First-principles data

With hybrid DFT (HSE06), we obtain for VNiLa₂O₆ (R-3) (at 4.5 GPa) a highest spin magnetic moment among all atomic sites of 1.691 μB.